Computed values

PBE gives W substituting for Ti (W_Ti) in HfZrTi2Si8 in Cm, monoclinic (1 out of 4) an energy of substitution of 2.1 eV.
PBE gives the W4GaS8 (001) surface in F-43m, cubic (14.7-Å-thick slab) a mean nearest-neighbour distance of 2.339 angstrom, a vertical distance between the film's topmost and bottommost nuclei of 12.58 angstrom and a minimum nearest-neighbour distance of 2.295 angstrom.